Computed values

An O atom (neighbours Ga at 1.86 Å (which has 5 O), Zn at 1.91 Å (4 O), In at 2.06 Å (5 O); 2.53 Å from the defect) at an O vacancy (charge +2; the missing O was bonded to 1 In and 2 Ga; nearest metals In at 1.8 Å, Ga at 1.9 Å, Ga at 2.2 Å, Ga at 3.5 Å and Zn at 3.7 Å) in amorphous indium gallium zinc oxide with an atomic ratio of In:Ga:Zn = 1:2:1 (convolved with a 1 eV broadening function, energies calibrated on the observed peak of ZnO) was studied in r²SCAN with a full core hole (remark: such values missed their lab check; a learned potential made the glass; includes a lasting rearrangement of the glass), where its O K-edge absorption threshold (taken at a cross-section of 0.25 Mb) equals 531.54 eV, its O K-edge XAS centroid (528–548 eV) equals 538.94 eV, its oxygen K-edge absorption peak energy (1st of 5 peaks) equals 534.6 eV, its photon energy of O K-edge absorption peak 2 of 5 equals 537.0 eV, its hν at O K-edge XAS peak 3 of 5 equals 538.4 eV and its oxygen K-edge absorption peak energy (4th of 5 peaks) equals 541.3 eV.
An O atom (neighbours Ga at 1.84 Å (which has 4 O), In at 2.09 Å (5 O), In at 2.10 Å (4 O)) in InGaZnO₄ in a low-density amorphous state at 5.53 g/cm³ (undefected host, quenched structure no. 3, broadening width 1 eV, energies corrected to reproduce the experimental peak in ZnO) was studied in r²SCAN with a full core hole (remark: such values missed their lab check; a learned potential made the glass), where its O K-edge absorption threshold (taken at a cross-section of 0.25 Mb) equals 532.17 eV, its O K-edge XAS centroid (528–548 eV) equals 538.19 eV, its oxygen K-edge absorption peak energy (1st of 2 peaks) equals 533.4 eV and its photon energy of O K-edge absorption peak 2 of 2 equals 535.7 eV.
Within r²SCAN with a full core hole, an O atom (neighbours Zn at 1.92 Å (which has 4 O), In at 2.07 Å (6 O), In at 2.11 Å (6 O)) in amorphous indium gallium zinc oxide with an atomic ratio of In:Ga:Zn = 10:1:1 (undefected host, quenched structure no. 3, broadening width 1 eV, energies corrected to reproduce the experimental peak in ZnO) (remark: such values missed their lab check; a learned potential made the glass) is found to have an O K-edge absorption threshold (taken at a cross-section of 0.25 Mb) of 530.95 eV, an O K-edge XAS centroid (528–548 eV) of 538.49 eV, an oxygen K-edge absorption peak energy (1st of 3 peaks) of 532.8 eV, a photon energy of O K-edge absorption peak 2 of 3 of 535.7 eV and a hν at O K-edge XAS peak 3 of 3 of 538.2 eV.
Within LAK with a full core hole on r²SCAN geometries, an O atom (neighbours Ga at 1.81 Å (which has 4 O), Zn at 2.04 Å (4 O), In at 2.13 Å (5 O)) in amorphous indium gallium zinc oxide with an atomic ratio of In:Ga:Zn = 1:1:2 (undefected host, quenched structure no. 2, broadening width 1 eV, energies corrected to reproduce the experimental peak in ZnO) (remark: such values missed their lab check; a learned potential made the glass) is found to have an O K-edge absorption threshold (taken at a cross-section of 0.25 Mb) of 531.57 eV, an O K-edge XAS centroid (528–548 eV) of 538.35 eV, an oxygen K-edge absorption peak energy (1st of 3 peaks) of 534.1 eV, a photon energy of O K-edge absorption peak 2 of 3 of 536.4 eV and a hν at O K-edge XAS peak 3 of 3 of 544.8 eV.
An O atom (neighbours Ga at 1.85 Å (which has 4 O), Ga at 1.85 Å (5 O), Ga at 2.08 Å (6 O)) in amorphous Ga2O3 (defect-free, quenched sample 1, 1 eV broadening, energy scale calibrated to ZnO's measured peak) was studied in LAK with a full core hole on r²SCAN geometries (remark: such values missed their lab check; a learned potential made the glass), where its O K-edge absorption threshold (taken at a cross-section of 0.25 Mb) equals 532.50 eV, its O K-edge XAS centroid (528–548 eV) equals 538.69 eV, its oxygen K-edge absorption peak energy (1st of 3 peaks) equals 534.9 eV, its photon energy of O K-edge absorption peak 2 of 3 equals 540.7 eV and its hν at O K-edge XAS peak 3 of 3 equals 544.8 eV.
Within r²SCAN with a full core hole, an O atom (neighbours Zn at 1.96 Å (which has 4 O), Zn at 1.99 Å (4 O), Zn at 2.06 Å (5 O), In at 2.12 Å (5 O)) in amorphous In-Zn oxide (In:Zn = 1:3) (defect-free, quenched sample 2, 1 eV broadening, energy scale calibrated to ZnO's measured peak) (remark: such values missed their lab check; a learned potential made the glass) is found to have an O K-edge absorption threshold (taken at a cross-section of 0.25 Mb) of 531.66 eV, an O K-edge XAS centroid (528–548 eV) of 538.59 eV, an oxygen K-edge absorption peak energy (1st of 2 peaks) of 535.2 eV and a photon energy of O K-edge absorption peak 2 of 2 of 540.3 eV.
An O atom (neighbours In at 2.12 Å (which has 5 O), In at 2.15 Å (6 O), In at 2.19 Å (5 O), In at 2.20 Å (5 O)) in amorphous In2O3 (defect-free, quenched sample 4, 1 eV broadening, energy scale calibrated to ZnO's measured peak) was studied in LAK with a full core hole on r²SCAN geometries (remark: such values missed their lab check; a learned potential made the glass), where its O K-edge absorption threshold (taken at a cross-section of 0.25 Mb) equals 531.83 eV, its O K-edge XAS centroid (528–548 eV) equals 538.54 eV, its oxygen K-edge absorption peak energy (1st of 2 peaks) equals 533.6 eV and its photon energy of O K-edge absorption peak 2 of 2 equals 539.0 eV.
An O atom (neighbours Zn at 1.92 Å (which has 4 O), Zn at 2.09 Å (4 O), In at 2.25 Å (6 O), In at 2.36 Å (6 O)) in amorphous In-Zn oxide (In:Zn = 1:1) (defect-free, quenched sample 1, 1 eV broadening, energy scale calibrated to ZnO's measured peak) was studied in r²SCAN with a full core hole (remark: such values missed their lab check; a learned potential made the glass), where its O K-edge absorption threshold (taken at a cross-section of 0.25 Mb) equals 531.42 eV, its O K-edge XAS centroid (528–548 eV) equals 538.07 eV, its oxygen K-edge absorption peak energy (1st of 3 peaks) equals 533.2 eV, its photon energy of O K-edge absorption peak 2 of 3 equals 537.9 eV and its hν at O K-edge XAS peak 3 of 3 equals 543.1 eV.
An O atom (neighbours Zn at 1.90 Å (which has 4 O), Zn at 1.92 Å (4 O), Zn at 2.00 Å (4 O), Zn at 2.01 Å (5 O)) in amorphous indium gallium zinc oxide with an atomic ratio of In:Ga:Zn = 4:2:3 (undefected host, quenched structure no. 1, broadening width 1 eV, energies corrected to reproduce the experimental peak in ZnO) was studied in r²SCAN with a full core hole (remark: such values missed their lab check; a learned potential made the glass), where its O K-edge absorption threshold (taken at a cross-section of 0.25 Mb) equals 532.45 eV, its O K-edge XAS centroid (528–548 eV) equals 538.87 eV, its oxygen K-edge absorption peak energy (1st of 3 peaks) equals 534.6 eV, its photon energy of O K-edge absorption peak 2 of 3 equals 535.8 eV and its hν at O K-edge XAS peak 3 of 3 equals 543.7 eV.
An O atom (neighbours Zn at 1.96 Å (which has 4 O), Zn at 1.99 Å (4 O), In at 2.15 Å (6 O), In at 2.16 Å (6 O)) in amorphous In-Ga-Zn oxide (In:Ga:Zn = 2:1:1) (defect-free, quenched sample 4, rearranged to a lower form, 1 eV broadening, energy scale calibrated to ZnO's measured peak) was studied in r²SCAN with a full core hole (remark: such values missed their lab check; a learned potential made the glass), where its O K-edge absorption threshold (taken at a cross-section of 0.25 Mb) equals 532.04 eV, its O K-edge XAS centroid (528–548 eV) equals 538.46 eV, its oxygen K-edge absorption peak energy (1st of 4 peaks) equals 533.8 eV, its photon energy of O K-edge absorption peak 2 of 4 equals 535.6 eV, its hν at O K-edge XAS peak 3 of 4 equals 539.8 eV and its oxygen K-edge absorption peak energy (4th of 4 peaks) equals 546.3 eV.
Within r²SCAN with half a core hole, an O atom (neighbours Ga at 1.87 Å (which has 5 O), Zn at 2.00 Å (4 O), Zn at 2.04 Å (5 O), In at 2.32 Å (6 O)) in amorphous In-Ga-Zn oxide (In:Ga:Zn = 1:1:4) (defect-free, quenched sample 1, 1 eV broadening, energy scale calibrated to ZnO's measured peak) (remark: such values missed their lab check; a learned potential made the glass) is found to have an O K-edge absorption threshold (taken at a cross-section of 0.25 Mb) of 531.84 eV, an O K-edge XAS centroid (528–548 eV) of 539.15 eV, an oxygen K-edge absorption peak energy (1st of 3 peaks) of 534.1 eV, a photon energy of O K-edge absorption peak 2 of 3 of 536.9 eV and a hν at O K-edge XAS peak 3 of 3 of 539.8 eV.
An O atom (neighbours Ga at 1.81 Å (which has 4 O), Zn at 1.90 Å (5 O), In at 2.23 Å (6 O); 3.4 Å from the defect) at an O vacancy (charge 0; the missing O was bonded to 2 In and 1 Ga; nearest metals In at 1.7 Å, In at 2.3 Å, Ga at 2.4 Å, Ga at 3.1 Å and Zn at 3.5 Å) in amorphous indium gallium zinc oxide with an atomic ratio of In:Ga:Zn = 3:1:2 (convolved with a 1 eV broadening function, energies calibrated on the observed peak of ZnO) was studied in LAK with a full core hole on r²SCAN geometries (remark: such values missed their lab check; a learned potential made the glass; it may ionize in a larger cell), where its O K-edge absorption threshold (taken at a cross-section of 0.25 Mb) equals 531.83 eV, its O K-edge XAS centroid (528–548 eV) equals 538.81 eV, its oxygen K-edge absorption peak energy (1st of 3 peaks) equals 535.1 eV, its photon energy of O K-edge absorption peak 2 of 3 equals 538.4 eV and its hν at O K-edge XAS peak 3 of 3 equals 546.5 eV.
An O atom (neighbours Ga at 1.87 Å (which has 4 O), Ga at 1.91 Å (4 O), In at 2.22 Å (6 O), In at 2.46 Å (6 O); 2.22 Å from the defect) at an O vacancy (charge +2; the missing O was bonded to 1 In and 2 Ga; nearest metals Ga at 2.0 Å, In at 2.1 Å, Ga at 2.3 Å, Zn at 2.7 Å and In at 3.4 Å) in amorphous In-Ga-Zn oxide (In:Ga:Zn = 3:1:1) (1 eV broadening, energy scale calibrated to ZnO's measured peak) was studied in r²SCAN with half a core hole (remark: such values missed their lab check; a learned potential made the glass), where its O K-edge absorption threshold (taken at a cross-section of 0.25 Mb) equals 532.63 eV, its O K-edge XAS centroid (528–548 eV) equals 538.73 eV, its oxygen K-edge absorption peak energy (1st of 2 peaks) equals 535.0 eV and its photon energy of O K-edge absorption peak 2 of 2 equals 538.7 eV.
Within r²SCAN with half a core hole, the mean spectrum of 8 random O atoms in amorphous indium gallium zinc oxide with an atomic ratio of In:Ga:Zn = 2:2:1 (undefected host, quenched structure no. 4, broadening width 1 eV, energies corrected to reproduce the experimental peak in ZnO) (remark: such values missed their lab check; a learned potential made the glass) is found to have an O K-edge absorption threshold (taken at a cross-section of 0.25 Mb) of 531.70 eV, an O K-edge XAS centroid (528–548 eV) of 538.88 eV, an oxygen K-edge absorption peak energy (1st of 3 peaks) of 534.8 eV, a photon energy of O K-edge absorption peak 2 of 3 of 536.8 eV and a hν at O K-edge XAS peak 3 of 3 of 539.6 eV.
Within r²SCAN with a full core hole, an O atom (neighbours Zn at 1.93 Å (which has 4 O), In at 2.08 Å (5 O), In at 2.19 Å (6 O)) in amorphous indium gallium zinc oxide with an atomic ratio of In:Ga:Zn = 5:1:6 (undefected host, quenched structure no. 3, broadening width 1 eV, energies corrected to reproduce the experimental peak in ZnO) (remark: such values missed their lab check; a learned potential made the glass) is found to have an O K-edge absorption threshold (taken at a cross-section of 0.25 Mb) of 530.69 eV, an O K-edge XAS centroid (528–548 eV) of 538.37 eV, an oxygen K-edge absorption peak energy (1st of 4 peaks) of 532.0 eV, a photon energy of O K-edge absorption peak 2 of 4 of 533.9 eV, a hν at O K-edge XAS peak 3 of 4 of 537.2 eV and an oxygen K-edge absorption peak energy (4th of 4 peaks) of 547.1 eV.
Within r²SCAN with a full core hole, an O atom (neighbours Zn at 1.97 Å (which has 4 O), Zn at 2.00 Å (4 O), In at 2.03 Å (5 O); 2.81 Å from the defect) at an O vacancy (charge 0; the missing O was bonded to 1 In, 2 Ga and 1 Zn; nearest metals Ga at 1.6 Å, Ga at 1.7 Å, Zn at 1.8 Å, In at 2.8 Å and Ga at 3.2 Å) in amorphous indium gallium zinc oxide with an atomic ratio of In:Ga:Zn = 1:3:6 (convolved with a 1 eV broadening function, energies calibrated on the observed peak of ZnO) (remark: such values missed their lab check; a learned potential made the glass) is found to have an O K-edge absorption threshold (taken at a cross-section of 0.25 Mb) of 530.66 eV, an O K-edge XAS centroid (528–548 eV) of 538.65 eV, an oxygen K-edge absorption peak energy (1st of 3 peaks) of 534.0 eV, a photon energy of O K-edge absorption peak 2 of 3 of 538.2 eV and a hν at O K-edge XAS peak 3 of 3 of 540.6 eV.
An O atom (neighbours Zn at 1.84 Å (which has 3 O), Zn at 2.01 Å (5 O), In at 2.18 Å (6 O), In at 2.22 Å (6 O); 3.13 Å from the defect) at an O vacancy (charge +2; the missing O was bonded to 1 Ga and 2 Zn; nearest metals Zn at 2.4 Å, Zn at 2.5 Å, Ga at 2.7 Å, In at 2.9 Å and Ga at 3.4 Å) in amorphous indium gallium zinc oxide with an atomic ratio of In:Ga:Zn = 5:1:3 (convolved with a 1 eV broadening function, energies calibrated on the observed peak of ZnO) was studied in LAK with a full core hole on r²SCAN geometries (remark: such values missed their lab check; a learned potential made the glass), where its O K-edge absorption threshold (taken at a cross-section of 0.25 Mb) equals 530.94 eV, its O K-edge XAS centroid (528–548 eV) equals 538.48 eV, its oxygen K-edge absorption peak energy (1st of 3 peaks) equals 535.1 eV, its photon energy of O K-edge absorption peak 2 of 3 equals 538.5 eV and its hν at O K-edge XAS peak 3 of 3 equals 540.5 eV.
The O atom (of those within 4 Å) whose 1s level changes most at an O vacancy (charge +2) in In-Ga-O in the amorphous phase (In:Ga at. ratio 3:1) was studied in r²SCAN with half a core hole (remark: such values missed their lab check; a learned potential made the glass; some sites include a lasting rearrangement of the glass), where its mean O K-edge NEXAFS onset of the 4 sites having 4 In as bonded neighbours (threshold of 0.25 Mb, spectra broadened by 1 eV and calibrated to the experimental peak of ZnO) equals 531.05 eV, its centre of gravity of the oxygen K-edge absorption spectrum over 528–548 eV, with 1 eV broadening and calibration to the measured peak of ZnO, averaged across 16 sites equals 538.53 eV, its O K-edge XANES centroid energy (min. of 16 sites, range 528–548 eV, broadening 1 eV, calibrated to the expt. ZnO peak) equals 537.73 eV, its O K-edge absorption centroid (528–548 eV, 1 eV broadening, calibrated to the measured ZnO peak, maximum over 16 sites) equals 538.83 eV, its O K-edge NEXAFS centroid variability between sites (1 SD, n = 16) equals 0.29 eV and its E_centroid (O K-edge XAS, 528–548 eV, 1 eV broadening, calibrated to expt. ZnO peak, avg. of the 5 sites bonded to 2 In + 1 Ga) equals 538.58 eV.
Within r²SCAN with half a core hole, an O atom (neighbours Ga at 1.94 Å (which has 5 O), Zn at 2.05 Å (4 O), In at 2.21 Å (5 O), In at 2.23 Å (6 O); 2.57 Å from the defect) at an O vacancy (charge +2; the missing O was bonded to 3 In and 1 Zn; nearest metals Zn at 2.1 Å, In at 2.4 Å, In at 2.7 Å, In at 2.8 Å and Ga at 3.2 Å) in amorphous indium gallium zinc oxide with an atomic ratio of In:Ga:Zn = 4:1:1 (convolved with a 1 eV broadening function, energies calibrated on the observed peak of ZnO) (remark: such values missed their lab check; a learned potential made the glass; includes a lasting rearrangement of the glass) is found to have an O K-edge absorption threshold (taken at a cross-section of 0.25 Mb) of 531.61 eV, an O K-edge XAS centroid (528–548 eV) of 538.50 eV, an oxygen K-edge absorption peak energy (1st of 2 peaks) of 534.8 eV and a photon energy of O K-edge absorption peak 2 of 2 of 539.2 eV.